Simulation summary

MgKP [P4/nmm], -4.5% biaxial strain in (110), no Poisson relaxation by GW (G0W0@PBE) => calculated band-gap energy 3.2 eV